Calculated properties

When Ba4CaMn2O9 (P321, No. 150) is calculated with r²SCAN+U, the ΔH_f is -2.77 eV per atom.

When ReO3-type WO3 is calculated with GW (G₀W₀@r²SCAN), the calculated energy band gap is 1.52 eV. When WO3 (monoclinic, P21/c) is measured, the band gap is 2.79 eV (powder, sheet-like crystals with predominant {002} facets).